First-principles data

| Crystal | Symmetry | Functional | Magnetization M [μB/atom] |
|---|---|---|---|
| RbPtIr2O6 | Cmmm, No. 65 | DFT-r2SCAN | 0.00 |
| cubic Ti2C | - | DFT-r2SCAN | 0.00 |
| Li4Be2P2S | P-3m1, No. 164 | HSE06+D3 | 0.00 |
| NF3 | P63mc, No. 186 | DFT-r2SCAN | 0.00 |
| Hf2TlC | P63/mmc | DFT-r2SCAN | 0.00 |
| CaSnS3 | Pnma, No. 62 | HSE06+D3 | 0.00 |
| AlZr4Se8 | F-43m, No. 216 | r2SCAN+rVV10 | 0.00 |
| Sr2GeI2 | C2/m, No. 12 | DFT-r2SCAN | 0.00 |
| Hg3NiO5 | C2/c | r2SCAN+U | 0.00 |
| BaBeTe2 | C2/c, No. 15 | DFT-r2SCAN | 0.00 |
| BaTi4O9 | Pmmn, No. 59 | DFT-r2SCAN | 0.00 |
| Mg3InN | Pm-3m, No. 221 | DFT-r2SCAN | 0.00 |